| Formula | Case | Method | Remark | Result |
|---|---|---|---|---|
| gaseous Ga(NEt2) | name: (diethylamido)gallium | CCSD(T)//ωB97X-D3(BJ) | - | vertical ionization potential 7.86 eV |
| gaseous TeH(tBu) | name: (tert-butyl)hydridotellurium | PBE0-D3(BJ)//ωB97X-D3(BJ) | not checked against measurements | vertical ionization potential 7.97 eV; IE_ad 7.90 eV; adiabatic electron affinity (optimised anion fragmented but still loosely held together) 0.32 eV; vertical photodetachment energy of the anion (loosely associated fragments) 2.07 eV |
| gaseous TaCl4 | name: tantalum tetrachloride | r2SCAN-D4//ωB97X-D3(BJ) | not checked against measurements | vertical ionization potential 7.49 eV; IE_ad 7.02 eV; vertical electron affinity 1.47 eV |
| gaseous Sn(allyl)Cl3 | name: (allyl)trichlorotin | B2GP-PLYP-D3(BJ)//ωB97X-D3(BJ) | not checked against measurements | vertical ionization potential 9.71 eV; adiabatic ionization potential with rearrangement of the cation 9.05 eV; vertical electron affinity 0.52 eV; adiabatic electron affinity (optimised anion fragmented but still loosely held together) 2.03 eV |
| gaseous ZrCl2(OEt) | name: dichloro(ethoxo)zirconium | ωB97M-V//ωB97X-D3(BJ) | not checked against measurements | vertical ionization potential 7.31 eV; IE_ad 7.08 eV; vertical electron affinity 0.84 eV; adiabatic electron affinity EA_ad 0.94 eV; vertical photodetachment energy of the anion 0.99 eV |
| gaseous SbH2Br | name: bromodihydridoantimony | PBE0-D3(BJ)//ωB97X-D3(BJ) | not checked against measurements | vertical ionization potential 9.56 eV; adiabatic ionization potential with rearrangement of the cation 9.10 eV; vertical electron affinity 0.31 eV; adiabatic electron affinity EA_ad 1.15 eV; vertical photodetachment energy of the anion 2.04 eV |
| gaseous AlMe2(AsH3) | name: (arsine)dimethylaluminium | CCSD(T)//ωB97X-D3(BJ) | not checked against measurements | vertical ionization potential 6.10 eV; IE_ad 5.28 eV; vertical electron affinity 0.43 eV; adiabatic electron affinity EA_ad 0.81 eV; vertical photodetachment energy of the anion 1.07 eV |
| gaseous WH2Cl4 | name: tetrachlorodihydridotungsten | CCSD(T)//ωB97X-D3(BJ) | not checked against measurements | vertical ionization potential 10.29 eV; adiabatic ionization potential with rearrangement of the cation 7.69 eV; vertical electron affinity 3.00 eV; adiabatic electron affinity EA_ad 3.39 eV; vertical photodetachment energy of the anion 3.65 eV |
| gaseous PtBr4 | name: platinum tetrabromide | PBE0-D3(BJ)//ωB97X-D3(BJ) | not checked against measurements; a ground state's spin is unsure | vertical ionization potential 9.65 eV; IE_ad 9.45 eV; vertical electron affinity 4.51 eV; adiabatic electron affinity EA_ad 4.59 eV |
| gaseous La(vinyl)Cl2 | name: dichloro(vinyl)lanthanum | CCSD(T)//ωB97X-D3(BJ) | not checked against measurements | vertical ionization potential 9.50 eV; adiabatic ionization potential with rearrangement of the cation 8.32 eV; vertical electron affinity 0.97 eV; adiabatic electron affinity EA_ad 1.13 eV; vertical photodetachment energy of the anion 1.26 eV |
| gaseous c-C3F6 | name: hexafluorocyclopropane | PBE0-D3(BJ)//ωB97X-D3(BJ) | - | vertical ionization potential 11.91 eV |
| gaseous PtI | name: platinum monoiodide | PBE0-D3(BJ)//ωB97X-D3(BJ) | not checked against measurements; includes a large, rough spin-orbit shift | vertical ionization potential 8.62 eV; adiabatic electron affinity EA_ad 2.17 eV |
| gaseous SnO(OH)2 | name: dihydroxooxotin | CCSD(T)//ωB97X-D3(BJ) | not checked against measurements | vertical ionization potential 10.27 eV; IE_ad 9.83 eV; vertical electron affinity 0.97 eV; adiabatic electron affinity EA_ad 2.09 eV; vertical photodetachment energy of the anion 3.31 eV |
| gaseous TiF4(OMe2) | name: (dimethyl ether)tetrafluorotitanium | B2GP-PLYP-D3(BJ)//ωB97X-D3(BJ) | not checked against measurements | vertical ionization potential 11.57 eV; adiabatic ionisation energy (cation relaxes to weakly associated fragments) 10.27 eV; vertical electron affinity 0.25 eV; adiabatic electron affinity EA_ad 1.21 eV; vertical photodetachment energy of the anion 2.15 eV |
| gaseous SiFClI2 | name: chlorofluorodiiodosilane | r2SCAN-D4//ωB97X-D3(BJ) | this method's mean absolute error is over its lab check's limit | vertical ionization potential 9.46 eV |
| gaseous AsO(OH) | name: hydroxooxoarsenic | CCSD(T)//ωB97X-D3(BJ) | not checked against measurements | vertical ionization potential 10.93 eV; IE_ad 10.68 eV; vertical electron affinity 0.55 eV; adiabatic electron affinity EA_ad 0.86 eV; vertical photodetachment energy of the anion 1.01 eV |
| gaseous HfCl3(OSiH3) | name: trichloro(siloxo)hafnium | ωB97M-V//ωB97X-D3(BJ) | not checked against measurements | vertical ionization potential 11.61 eV; IE_ad 10.86 eV; adiabatic electron affinity EA_ad 0.87 eV; vertical photodetachment energy of the anion 2.30 eV |
| gaseous Rh(Me-amd)2 | name: bis(N,N'-dimethylacetamidinato)rhodium | PBE0-D3(BJ)//ωB97X-D3(BJ) | not checked against measurements | vertical ionization potential 6.24 eV; vertical electron affinity 0.25 eV; adiabatic electron affinity EA_ad 0.44 eV; vertical photodetachment energy of the anion 0.66 eV |
| gaseous NbH5 | name: niobium pentahydride | B2GP-PLYP-D3(BJ)//ωB97X-D3(BJ) | not checked against measurements | vertical ionization potential 11.17 eV; adiabatic ionization potential with rearrangement of the cation 7.75 eV; vertical electron affinity 1.37 eV; adiabatic electron affinity EA_ad 1.63 eV; vertical photodetachment energy of the anion 1.83 eV |
| gaseous GeHMe | name: hydrido(methyl)germanium | CCSD(T)//ωB97X-D3(BJ) | not checked against measurements | vertical ionization potential 8.88 eV; IE_ad 8.46 eV; vertical electron affinity 0.70 eV; adiabatic electron affinity EA_ad 0.77 eV; vertical photodetachment energy of the anion 0.79 eV |
| gaseous tBuCOOH | name: pivalic acid | r2SCAN-D4//ωB97X-D3(BJ) | this method's mean absolute error is over its lab check's limit | vertical ionization potential 9.85 eV |
| gaseous WHCl2 | name: dichlorohydridotungsten | B2GP-PLYP-D3(BJ)//ωB97X-D3(BJ) | not checked against measurements | vertical ionization potential 8.30 eV; IE_ad 8.03 eV; vertical electron affinity 1.34 eV; adiabatic electron affinity EA_ad 1.71 eV; vertical photodetachment energy of the anion 2.17 eV |
| gaseous Rh(PF3)4 | name: tetrakis(trifluorophosphine)rhodium | B2GP-PLYP-D3(BJ)//ωB97X-D3(BJ) | not checked against measurements | vertical ionization potential 8.27 eV; IE_ad 6.95 eV; vertical electron affinity 3.13 eV; adiabatic electron affinity EA_ad 4.14 eV |
| gaseous HfCl3(NHMe) | name: trichloro(methylamido)hafnium | CCSD(T)//ωB97X-D3(BJ) | not checked against measurements | vertical ionization potential 9.78 eV; IE_ad 9.12 eV; vertical electron affinity -0.03 eV; adiabatic electron affinity EA_ad 0.66 eV; vertical photodetachment energy of the anion 1.99 eV |
| gaseous Me-amd | name: the neutral radical of the N,N'-dimethylacetamidinato ligand | CCSD(T)//ωB97X-D3(BJ) | not checked against measurements | vertical ionization potential 9.06 eV; adiabatic ionization potential with rearrangement of the cation 8.24 eV; vertical electron affinity 1.54 eV; vertical photodetachment energy of the anion 1.87 eV |
| gaseous AlH3(NHMe2) | name: (dimethylamine)trihydridoaluminium | ωB97M-V//ωB97X-D3(BJ) | not checked against measurements | vertical ionization potential 9.85 eV; IE_ad 8.69 eV |
| gaseous RuFCl | name: chlorofluororuthenium | r2SCAN-D4//ωB97X-D3(BJ) | not checked against measurements | vertical ionization potential 10.04 eV; IE_ad 9.80 eV; vertical electron affinity 2.10 eV; adiabatic electron affinity EA_ad 2.16 eV; vertical photodetachment energy of the anion 2.27 eV |
| gaseous Rh(iPr-amd) | name: (N,N'-diisopropylacetamidinato)rhodium | PBE0-D3(BJ)//ωB97X-D3(BJ) | not checked against measurements; a ground state's spin is unsure | vertical ionization potential 6.15 eV; IE_ad 5.96 eV; adiabatic electron affinity EA_ad 0.45 eV; vertical photodetachment energy of the anion 0.60 eV |
| gaseous norbornadiene | name: bicyclo[2.2.1]hepta-2,5-diene | CCSD(T)//ωB97X-D3(BJ) | - | vertical ionization potential 8.81 eV; IE_ad 8.35 eV |
| gaseous SiH2(NsBu2) | name: (di-sec-butylamido)dihydridosilicon | B2GP-PLYP-D3(BJ)//ωB97X-D3(BJ) | not checked against measurements | vertical ionization potential 6.57 eV; IE_ad 5.86 eV; vertical electron affinity 0.24 eV; adiabatic electron affinity EA_ad 1.04 eV; vertical photodetachment energy of the anion 1.82 eV |
| gaseous Si(OMe)2(OiPr) | name: isopropoxodimethoxosilicon | B2GP-PLYP-D3(BJ)//ωB97X-D3(BJ) | not checked against measurements | vertical ionization potential 7.44 eV; IE_ad 5.81 eV; vertical electron affinity 0.44 eV; adiabatic electron affinity EA_ad 1.33 eV; vertical photodetachment energy of the anion 2.24 eV |
| gaseous P(OEt)2 | name: diethoxophosphorus | r2SCAN-D4//ωB97X-D3(BJ) | not checked against measurements | vertical ionization potential 7.43 eV; IE_ad 6.31 eV; vertical electron affinity 0.17 eV; adiabatic electron affinity EA_ad 0.47 eV; vertical photodetachment energy of the anion 0.72 eV |